Calculated properties

We ran HSE06 hybrid DFT on F_O in amorphous In-Ga-Zn-O (In:Ga:Zn = 1:1:2) (mean over 4 sites with 2 Ga + 1 Zn around the replaced O) (remark: a learned potential made the glass; not checked against measurements) and found that its Fermi level, counted upwards from the conduction band minimum, at which the ion takes two electrons and parts into a neutral O vacancy and a distant ion (charge +1) is 0.41 eV.
When Zn2SnO4 (P4122) with 6.25% In substitution for Zn (1.5×10²¹ cm⁻³) (periodic array of neutral dopants, site beside 6 O, at the undoped r2SCAN lattice, site symmetry 2, no spin-orbit coupling) is calculated with HSE06 on r²SCAN geometries (remark: not checked against measurements; another form is close in energy, and other methods may prefer it), the rigid-band EF − E_CBM of the pure host at equal electron concentration is 1.385 eV and the density of states at EF with the host bands unperturbed and EF shifted to give the same electron concentration is 2.2e+21 per eV per cm³.
When interstitial O near the interface of amorphous HfO2 on amorphous In2O3 (1.4 Å into the amorphous In2O3 from interface 1, bonded to 2 In + 1 O at charge +2, bonded to 4 In at charge -2, Fermi level at the VBM of amorphous In2O3, against O2 molecules) is calculated with r2SCAN meta-GGA (remark: one site in one model; includes a wider rearrangement of the stack; the defect moves or rebonds away from this site; not converged with the cell's size; its depth differs with its charge; not checked against measurements), the defect formation energy E_f for q = +2 is 0.01 eV.
We ran r²SCAN+rVV10 on rescaled rev-vdW-DF2 geometries on the Rh_Si defect 2.6 Å beneath the Si/Ti-terminated (0001) surface of Ti5Si3 (remark: the same calculation in rev-vdW-DF2 missed its lab check on pure metals; the slab may have a lower magnetic state) and found that its ΔE_sub (Rh from Rh(s), Si to Si(s)) is 0.82 eV and its segregation energy E_seg with respect to the same type of site at a depth of 5.1 Å (negative if this site is favoured) is -0.38 eV.
When the removal of one surface atom as Ti(g) on TiN (100) surface, bare before adsorption, with 8.4 × 10¹⁴ S atoms/cm² adsorbed (0.71 nm² cell) is calculated with r²SCAN+rVV10 (remark: not checked against measurements; a rebuilt layer, which a real surface needn't reach; an upper bound; the slab may be too thin), the ΔE_removal at the most favorable site found, with any ligands drawn from the surface is 8.93 eV.
We ran optB88-vdW//rev-vdW-DF2 on the reaction Hf(cyclo[CCHCHCHCH])Cp(NH)Cl* → Hf(cyclo[CCHCHCHCH])Cp(NH)* + Cl* on Hf/N-terminated HfN(100) (remark: the same calculation in rev-vdW-DF2 missed its lab check) and found that its energy barrier for the surface reaction from the adsorbed initial state is 0.96 eV.
We ran LAK on r²SCAN geometries on an O atom (bonded to 3 In and 1 Zn; 3.12 Å from the defect) at an O vacancy holding one H (charge -1; as H on metal; the missing O was bonded to 3 In; nearest metals In at 1.7 Å, In at 2.3 Å, In at 2.5 Å, In at 3.0 Å and In at 3.0 Å) in amorphous In-Zn mixed oxide with a molar In-to-Zn ratio of 2:1 (remark: such values missed their lab check; a learned potential made the glass; the structure isn't a minimum in HSE06; it may ionize in a larger cell; metals trap two of the electrons, and in HSE06 such forms are almost never as stable as charge +1) and found that its electric quadrupole coupling constant C_Q of the O-17 nucleus is -2.57 MHz.
We ran rev-vdW-DF2 on the band of the antisymmetric C-H stretch of CH3 bonded to Si (6 modes per cell) at the reacting site after the step SiMe3(NMe2) → SiMe3* + NMe2* on W(110) with O occupying threefold hollows at half-monolayer coverage, (2×1) (1.1 nm² cell) (remark: not checked against measurements; the product may have lower forms) and found that its IIR per cell (E ⊥ surface) is 12 km/mol.
We ran transition-state theory with Eckart tunneling on r²SCAN-D4//ωB97X-D3(BJ) on the gas-phase reaction Mo(N(CH3)2)4 + cyclo[NHSiH2NHSiH2] → Mo(cyclo[NSiH2NHSiH2])(N(CH3)2)3 + HN(CH3)2 (second reactant: a molecular model of a silazane ring of two Si; surface modeled: silicon nitride) (remark: not checked against measurements; a structure keeps a stray imaginary mode) and found that its log₁₀ of the rate coefficient in cm³ molecule⁻¹ s⁻¹ at 100 °C in the high-pressure limit is -22.0, its log₁₀ of the rate coefficient in cm³ molecule⁻¹ s⁻¹ at 200 °C in the high-pressure limit is -20.7, its log₁₀ of the rate coefficient in cm³ molecule⁻¹ s⁻¹ at 300 °C in the high-pressure limit is -19.8 and its log₁₀ of the rate coefficient in cm³ molecule⁻¹ s⁻¹ at 400 °C in the high-pressure limit is -19.1.
We ran HSE06 hybrid DFT on Cu in an interstitial position adjacent to Hf-site Ca (Cu(i)–Ca(Hf)) in baddeleyite-type hafnium(IV) oxide (charge +2, spin 1/2, about C1 symmetry) and found that its total net spin on calcium atoms is 0.01 electrons, its total net spin on copper atoms is 0.00 electrons, its total net spin on hafnium atoms is -0.04 electrons and its total net spin on oxygen atoms is 1.03 electrons.
We ran PBEsol at r²SCAN's lattice on As-site B (B(As)) in ZB gallium monoarsenide (charge -2, Td symmetry, local vibrational mode: the only one, 3-fold degenerate) and found that its ω_harm (64-site cell, 1 k-point) is 574 1/cm.
When the aqueous conversion of [As(C3H3O4)2(OH)4]⁻ (octahedral, singlet, ligand bound by 2 carboxyl O, protonated at carboxyl O ×2) to [As(C3H2O4)2(OH)2]⁻ (octahedral, singlet, ligand bound by 4 carboxyl O) (balanced by liquid water; ligand, in any protonation state: malonate) is calculated with ωB97M-V/SMD//B3LYP-D4 with no outer waters (remark: not checked against measurements), the Gibbs energy change under standard-state conditions at 25 °C is -21.8 kJ/mol.
We ran ωB97M-V//r²SCAN+rVV10 on the ligand transfer F* + SiF3Cl → Cl* + SiF4, which hands Cl to a top Zn atom (originally bonded to 4 F and 1 O) on surface-fluorinated wurtzite ZnO(10-10), θ(F) = 11.9 nm⁻² (1.34 nm² cell) (remark: r2SCAN+rVV10 missed its lab check on barriers; a higher saddle may lie on the way; other bonds change too; the saddle covers only a later part of the step; the saddle covers only part of the step; the saddle may be that of another motion; the surface is metastable, as it has a lower form) and found that its Ea,rev (from an intermediate) is 1.05 eV.
We ran r2SCAN meta-GGA on the bound F–vacancy pair, with the vacancy on the C site, in molybdenum monocarbide in P-6m2 (F next to 6 Mo and 8 C, including the vacancy's formation, F taken from F2 gas, removed C referred to the pure element) (remark: not checked against measurements) and found that its solution energy E_sol excluding zero-point energy is -0.77 eV and its solution energy E_sol including zero-point energy is -0.73 eV.
When a short-circuited Fe(001)/KNbO3(001)/Fe(001) capacitor with a tetragonal P4mm film (17 cation planes thick, ending in KO, bcc Fe strained to fit the film, abrupt single-domain model) is calculated with RPBE on r²SCAN+rVV10 geometries (remark: not checked against measurements; sensitive to the k-mesh; carriers spilled into the film in r2SCAN+rVV10, so barriers and fields reflect a pinned band edge, not the interface), the electric field across the film thickness (negative when opposing the polarisation) is -2.4 MV/cm.
When the Mo PKA in moly disulfide (2H polytype, bonded to 6 S, 150-atom cell at 0 K, at r2SCAN+rVV10's lattice, kicked about 3° off [0001], 48° from pointing at a bonded neighbour, on a line that passes 0.2 Å from the S atom 4.7 Å ahead) is calculated with r²SCAN molecular dynamics (remark: not checked against measurements; from the kinematics of one head-on collision with a free atom), the E_min of H ions to transfer Ed (any surviving defect) is 364 eV, the E_min of He ions to transfer Ed (any surviving defect) is 97.6 eV, the E_min of B ions to transfer Ed (any surviving defect) is 41.2 eV, the E_min of F ions to transfer Ed (any surviving defect) is 27.2 eV, the E_min of Ar ions to transfer Ed (any surviving defect) is 18.1 eV and the E_min of As ions to transfer Ed (any surviving defect) is 15.2 eV.
We ran LAK on r²SCAN geometries on a Zn atom (bonded to 6 O; 3.52 Å from the defect) at an O vacancy holding one H (charge +1; as H on metal; the missing O was bonded to 2 In and 2 Zn; nearest metals Zn at 1.7 Å, Zn at 1.8 Å, In at 2.5 Å, In at 2.7 Å and Zn at 3.6 Å) in non-crystalline In–Ga–Zn oxide with [In]:[Ga]:[Zn] = 3:1:1 (remark: such values missed their lab check; a learned potential made the glass) and found that its ⁶⁷Zn quadrupole coupling constant (C_Q) is 16.0 MHz.
We ran ωB97X-D3(BJ) on the gas-phase protolysis SnCl4 + HBr → SnBrCl3 + HCl and found that its ΔS‡ (298 K, 1 bar, singlet path, vs. separated reactants) is -133.0 J/(mol K) and its ΔZPE‡ (singlet, relative to separated reactants) is -2.4 kJ/mol.
When the bound B–vacancy pair, with the vacancy on the Al site, in Ru2Al3 in I4/mmm (the lowest of the inequivalent Al sites) is calculated with r2SCAN meta-GGA (remark: not checked against measurements), the log₁₀(N_vac/N_host) for a trapped B fraction of 0.5 at T = 100 °C is -40.5, the log₁₀(N_vac/N_host) for a trapped B fraction of 0.5 at T = 400 °C is -22.8 and the log₁₀(N_vac/N_host) for a trapped B fraction of 0.5 at T = 800 °C is -14.6.
When the gas-phase dissociative electron attachment e⁻ + Ti(NMe2)3(SMe) → Ti(NMe2)3 + SMe⁻ is calculated with ωB97M-V//ωB97X-D3(BJ) (remark: not checked against measurements), the 0 K thermochemical threshold energy is 1.44 eV.
When the reaction SiHCl3* → SiCl3* + H* on Ni-terminated δ-Ni2Si(100) (axes b < a < c) precovered with 5.7 CO per nm² (1.05 nm² cell) is calculated with harmonic transition-state theory on r²SCAN+rVV10//rev-vdW-DF2 (remark: the same calculation in rev-vdW-DF2 missed its lab check on clean surfaces' barriers; the layer rearranges into a higher form than its reference, and a lower one may exist; may be too fast, as any rise to the separated fragments isn't counted), the base-10 logarithm of the reaction probability per incident gas molecule at 300 °C, if not blocked by the layer is 0.0.
We ran DD-RSH-CAM on interstitial Pt in Al7BN8 in Cm (an ordered alloy) (remark: a further charge may be stable; a lower state may be missing; a charge may not be stable; the carriers may be the host's own; this method missed its lab check) and found that its minimum stable charge state is -4 e.
We ran HISS + transition-state theory with a kT/h prefactor on a Ge dangling bond bonded to two Si atoms and one Ge atom near the interface between SiO2 and fully relaxed Si0.5Ge0.5(001) (0.5 Å into the Si0.5Ge0.5 from interface 2, total charge 0, reaction: Ge• + HCl → Ge-Cl + H) (remark: one path at one site in one model; a route with other bond changes is lower; the released atom ends up bonded, not free; not checked against measurements) and found that its log10 of the forward rate constant (s⁻¹) from the ZPE-corrected barrier at 125 °C is 4.2, its log10 of the forward rate constant (s⁻¹) from the ZPE-corrected barrier at 400 °C is 8.0, its decadic logarithm of the ZPVE-corrected rate constant of the reverse reaction in s⁻¹ at 125 °C is -3.4 and its decadic logarithm of the ZPVE-corrected rate constant of the reverse reaction in s⁻¹ at 400 °C is 3.5.
We ran r²SCAN ΔSCF on r²SCAN+rVV10 geometries on a surface O atom (bonded to H and Zr, and to Hf of the adsorbate; 0.9 Å above the adsorbate-free surface's top heavy atom) beside intact adsorbed HfBr4 on hydroxylated (-111) face of monoclinic-phase ZrO2 bearing 4.5 bridging OH groups per square nanometer (coverage 0.75 per nm²) (remark: its lab check passed, but had no case like this; a bond of the surface opens) and found that its EB(O 1s) (adsorbate-free surface E_vac = 0, calibrated to one experimental line) is 536.51 eV, its O 1s binding energy shift relative to the substrate peak is 1.85 eV, its O 1s initial-state shift vs. the substrate line is 0.81 eV and its O 1s core-level shift from the substrate line (final-state part only) is 1.04 eV.
When interstitial Hf in amorphous TiSi (relaxed from the largest voids, mean over sites) is calculated with RPBE on r²SCAN geometries (remark: not checked against measurements; a learned potential made the glass), the dissolution energy relative to bulk Hf is -0.18 eV.
We ran DD-r²SCAN on N on O's site next to Y on Zr's site in ZrSiO4 in I41/amd (in its lowest form at each charge) (remark: the supercell may bias an open shell's anisotropy; not checked against measurements) and found that its lowest eigenvalue of the elastic dipole tensor in charge state 0 (positive for lattice expansion) is 12.3 eV, its intermediate eigenvalue of the elastic dipole tensor in charge state 0 (positive for lattice expansion) is 16.8 eV and its maximum eigenvalue of the elastic dipole tensor Pij for q = 0 (positive = expansive) is 20.2 eV.
We ran HSE06-D3(BJ)//r²SCAN+rVV10 on the ligand transfer F* + AlCl(CH3)2 → Cl* + AlF(CH3)2, which hands Cl to a top Al atom (originally bonded to 5 F) on α-AlF3 (11-20) surface (1.39 nm² cell) (remark: not checked against measurements) and found that its E_ads before reaction (negative = bound) is -1.92 eV, its reaction energy ΔE = E(separated products) − E(separated reactants) is 0.04 eV, its E(adsorbed products) − E(separated reactants) is -1.96 eV and its product desorption energy is 2.00 eV.
When Na diffusion via vacancies in RuTi in Pm-3m (on Ti's site, paired with a vacancy of Ti) is calculated with r2SCAN meta-GGA, the QB(Na, TS) from Bader charge analysis is 0.73 e, the μ(Na) at the transition state is 0 μ_B, the V_rel (saddle point) is 1.6 Å^3, the closest Na-Ru contact in the saddle-point configuration is 2.71 Å and the closest Na-Ti contact in the saddle-point configuration is 3.02 Å.
We ran r2SCAN meta-GGA on an additional H atom in a-Ta50Si20N30 (in one cell, at the highest saddle of the easiest endless path, with nearby atoms Si 1.88, Ta 1.91, Ta 2.35 Å away, without zero-point energy) (remark: not checked against measurements; for H in metallic glasses such barriers are mostly above the measured ones; a learned potential made the glass) and found that its permeation activation energy (per atom, referenced to gas-phase H2) is 0.86 eV and its activation energy for diffusion Qd is 0.97 eV.
When Ba,Ta co-doped antipolar orthorhombic Pbca Hf0.5Zr0.5O2 with 6.25% Ba and 12.5% Ta on the cation sites (stress-free, one quasi-random Hf13Zr13Ta4Ba2O64 cell) is calculated with HSE06 on r²SCAN+rVV10 geometries (remark: not checked against measurements), the offset of the highest occupied level from that of the polar Pca2_1 phase, aligned at the anions is 0.04 eV and the conduction band minimum relative to that of the polar Pca21 phase (aligned at the anions) is -0.10 eV.
When a N self-interstitial adjacent to Ga-site Sc (N(i)–Sc(Ga)) in α-gallium mononitride (charge 0, spin 1/2, about C1 symmetry, nucleus: Ga with 4 N at 1.84 to 1.93 Å, 1.84 Å from the atom with the most spin) is calculated with HSE06 hybrid DFT (remark: the isotropic part lacks core polarization), the smallest-magnitude principal value of the ⁶⁹Ga hyperfine tensor is -65.9 MHz, the ⁶⁹Ga principal hyperfine coupling constant (second largest in magnitude) is -70.2 MHz and the ⁶⁹Ga principal hyperfine coupling constant (largest in magnitude) is -71.5 MHz.
When gaseous Cr(CO)5(CNMe) (name: pentacarbonyl(methyl isocyanide)chromium) is calculated with ωB97M-V without VV10//ωB97X-D3(BJ), the electric dipole moment is 5.99 D.